First-principles data

According to PBEsol0, lead-tin yellow type I (Pb2SnO4) in P42/mbc (+2.4% biaxial strain parallel to (100), zero out-of-plane strain) has a calculated band gap of 3.71 eV.
According to GW (G0W0 from PBE), half-Heusler HfNiSi (at 16 GPa) has a calculated band gap of 1.37 eV.
According to HSE06@PBE, GeSi2O6 in C222 (+1.6% equibiaxial strain in (001)) has a calculated band gap of 6.54 eV.
According to PBEsol, GaIn5N6 in Cm has a calculated band gap of 0.00 eV.
At the PW91 level, Li16Sb2N8O in R-3 shows a calculated band gap of 2.41 eV.
At the LDA level, TiPt2Se6 in P-3m1 (+2.4% uniaxial strain along [1-100]) shows a calculated band gap of 0.00 eV.
According to PBE, NiAgPt2 in P4/mmm has a calculated band gap of 0.00 eV.
According to PBEsol, AlB3As4 in Imm2 has a calculated band gap of 0.00 eV.
At the PBE level, AlB4Sb5 in R3m shows a calculated band gap of 0.00 eV.
At the PBE level, Mg4Al6O12S in I-43m shows a calculated band gap of 4.08 eV.
At the LAK level, Ti2NbMoC4 in P2/m shows a calculated band gap of 0.00 eV.
According to HSE06, AlBN2 in P-6m2 (at 1.5 GPa) has a calculated band gap of 3.45 eV.